Task: estimate the DFT-HSE06 result for a vacancy of Si in HfSiO4 (I41/amd) (charge +2, spin 2, about Cs symmetry, nucleus: O with 1 Si at 1.86 Å and 2 Hf at 2.28 to 2.30 Å, 4.56 Å from the atom with the most spin, mean of 2 alike) (remark: a lower, rearranged state exists; the state is in doubt).
Answer: isotropic hyperfine parameter a for ¹⁷O -12.7 MHz, ¹⁷O dipolar hyperfine coupling T (A∥ = a_iso + 2T) -31.6 MHz, ¹⁷O quadrupole coupling constant -13.0 MHz, electric field gradient asymmetry parameter 0.35, Voronoi spin population of the atom 0.837 electrons and l = 0 projected spin population in the atom's PAW sphere 0.013 electrons

Task: estimate the rev-vdW-DF2 result for Ru_3 supported on CH3-passivated Si(111), every top-layer Si atom capped by a single CH3 (lowest-energy isomer identified, without surface reaction) (remark: the same calculation in r2SCAN+rVV10 missed its lab check; may include a change of the surface itself; an atom lies within the surface; the lowest form lies wholly beneath the top layer; the flat form isn't level).
Answer: energy per atom above the bulk-metal reference 1.26 eV and average binding energy per atom of the supported cluster, free-atom reference (positive = bound) 5.90 eV

Task: estimate the rev-vdW-DF2//r2SCAN+rVV10 result for initially clean NiSi(010) (Pnma setting, b the shortest axis) after adsorption of 10.6 O/nm² (cell area 1.13 nm²) (remark: a rebuilt layer, which a real surface needn't reach; the starting surface has a lower form).
Answer: work function 6.01 eV and work function change relative to the unmodified surface 1.14 eV

Q: What does RPBE//rev-vdW-DF2 give for SiH2Cl2 on the Si-terminated IrSi(011) surface (axes b < a < c) with a precoverage of 7.6 Si per nm² (A = 1.57 nm²) (remark: the same calculation in rev-vdW-DF2 missed its lab check on clean surfaces)?
A: The surface binding energy of the adsorbate, Eb (negative if bound) is 0.24 eV.

Q: What does rev-vdW-DF2 give for the elementary step MoO(OH)Br2(ads) + H(ads) → MoOBr2(ads) + H2O(ads) on the Si-terminated (110) surface of Mo5Si3 (remark: this method puts whole depositions too far uphill)?
A: The reaction energy at infinite separation of the adsorbed species is 0.85 eV.

Task: estimate the DFT-r2SCAN result for an In atom (bonded to 6 O; 3.71 Å from the defect) at an O vacancy (charge 0; the missing O was bonded to 1 In and 2 Ga; nearest metals In at 1.6 Å, Ga at 1.8 Å, Ga at 2.1 Å, In at 2.9 Å and In at 3.6 Å) in amorphous 2:3:1 indium-gallium-zinc oxide (remark: not checked against measurements; a learned potential made the glass; with the core hole its sign may differ).
Answer: initial-state In 1s core-level shift (CLS) from the mean In binding energy in the defect-free film -0.27 eV and initial-state contribution to the In 1s binding energy shift, referenced to the same atom with no defect present 0.01 eV

Task: estimate the harmonic transition-state theory on RPBE//rev-vdW-DF2 result for the reaction Ir(MeCp)* + H* → Ir* + MeCpH* on Ir(100) (MeCpH: 1-methylcyclopentadiene) (remark: only an estimate, as no saddle converged).
Answer: log10 of the site-normalized forward rate constant in s⁻¹ at unit coverages, 200 °C -15.6, log10 of the site-normalized forward rate constant in s⁻¹ at unit coverages, 300 °C -10.8, log10 of the site-normalized forward rate constant in s⁻¹ at unit coverages, 400 °C -7.4 and log10 of the backward rate constant in site⁻¹ s⁻¹ at 300 °C and unit coverages 2.1

Q: What does DFT (LDA) give for 8-formula-unit perovskite SrHfO3 cell containing 2 K substituted for Sr and 1 vacant O site (most stable of the arrangements considered, mechanically free, symmetry Pm, pseudocubic a, b, c from shortest to longest) (remark: not checked against measurements)?
A: The a is 4.044 Å, the lattice constant b is 4.050 Å, the lattice parameter c is 4.051 Å, the volume per formula unit is 66.35 Å^3, the mean interoctahedral B–X–B bond angle is 160.2 ° and the max(abs(α − 90°), abs(β − 90°), abs(γ − 90°)) is 0.2 °.

Task: estimate the DFT-HSE06 result for In on Hf's site next to a vacancy of O in monoclinic HfO2 (P21/c) (in its lowest form at each charge) (remark: not checked against measurements).
Answer: trap level Et − Ev (+2/+1) 0.24 eV, pressure derivative of the (+2/+1) level position above the valence-band maximum -6 meV/GPa and rate of change with pressure of EC − ET for the (+2/+1) level 6 meV/GPa

Task: estimate the r2SCAN+rVV10 result for one Ar atom in amorphous phase of MgSiO3 (at one cell's bottleneck, in a ring of 2 Mg, 4 Si and 6 O atoms, centred 1.75 Å from the nearest atom of the undisturbed glass, closest contact Ar to O 2.41 Å, at the transition state) (remark: a learned potential made the glass).
Answer: argon partial charge from Bader analysis -0.04 e, max. glass-atom displacement 0.66 Å and strain energy stored in the glass 1.60 eV

Task: estimate the PBE0-D3(BJ)/SMD//B3LYP-D4 result for the aqueous cleavage of the Si-O bond of SiF3-OSi(OH)3 (a cluster model of SiO2) by H3PO4 (1 further explicit water, etchant at 1 mol/L, associative path) (remark: this method missed its lab check).
Answer: overall free-energy barrier ΔG‡ (25 °C, largest climb from the reactants or any earlier minimum) 45.8 kJ/mol and lg(k/s⁻¹) per bond from Eyring theory at 25 °C and c(etchant) = 1 mol/L 4.8

Q: What does r2SCAN+rVV10 on rev-vdW-DF2 geometries give for an ordered monolayer of the phosphonic acid C18H39O3P (R-PO(OH)2 → RPO3* + H2, R = octadecyl) on bare Ag(111) (remark: not checked against measurements; a small difference, which magnifies errors)?
A: The reaction energy per additional molecule as coverage goes from 3.47 to 3.97 nm⁻² (negative if favourable) is -0.4 eV and the reaction energy per additional molecule as coverage goes from 3.97 to 4.63 nm⁻² (negative if favourable) is -1.3 eV.

Q: What does rev-vdW-DF2 give for the reaction Ru(C6H6)(tmm)* → Ru(tmm)* + C6H6* on Ru(0001) precovered with 7.5 CO per nm² (1.59 nm² cell, tmm: trimethylenemethane) (remark: this method missed its lab check on clean surfaces' barriers; the clean surface's value is doubtful; DFT didn't follow the whole path)?
A: The change in transition-state energy from the clean surface, with both energies relative to the gas is -0.35 eV.

Q: What does r2SCAN+rVV10 give for the etch reaction CaF2(s) + H(Me2amd)(g) → CaF(Me2amd)(g) + HF(g) (Me2amd = N,N'-dimethylacetamidinate) of bulk CaF2 (Fm-3m)?
A: The energy of the overall reaction per atom removed is 4.87 eV.

Q: What does binary-encounter-Bethe (BEB) theory on G0W0 levels//ωB97X-D3(BJ) give for gaseous ScCl2(OEt) (name: dichloro(ethoxo)scandium) (remark: not checked against measurements)?
A: The total ionisation cross section σ_ion for 12 eV electrons is 0.266 Å², the total ionisation cross section σ_ion for 15 eV electrons is 2.55 Å², the total ionisation cross section σ_ion for 20 eV electrons is 6.69 Å², the total ionisation cross section σ_ion for 30 eV electrons is 12.3 Å², the total ionisation cross section σ_ion for 50 eV electrons is 16.9 Å² and the total ionisation cross section σ_ion for 70 eV electrons is 17.8 Å².

Task: estimate the LC-ωPBE-D3(BJ)/SMD//B3LYP-D4 result for aqueous-phase scission of the zirconium–oxygen bond in Zr(OH)F2-OZr(OH)3 (a molecular model for ZrO2) by H3PO4 (with 3 extra explicit water molecules and 1 M etchant, route where the new group first attaches to the metal) (remark: this method missed its lab check; includes the metal's uptake of water; the metal may hold too few waters; forms with a further bridge, which can be much lower, were left out).
Answer: relative Gibbs energy of the pre-reactive complex (25 °C, separated reactants as zero) -104.6 kJ/mol, Gibbs free energy of the first transition state (Zr-O bond formation) relative to the separated reactants at 25 °C -95.9 kJ/mol, G_rel of the 1st intermediate (intact bond, new metal-bound group other than H2O, T = 25 °C, referenced to separated reactants) -146.2 kJ/mol, relative free energy of the second transition structure (H transfer) at 25 °C, with the sum of the isolated reactants set to zero -122.4 kJ/mol, Gibbs free energy of the second intermediate (bond intact, new non-water ligand on the metal) relative to the separated reactants at 25 °C -140.2 kJ/mol and relative Gibbs energy of the third transition state (Zr-O bond formation, 25 °C, separated reactants = 0) -108.2 kJ/mol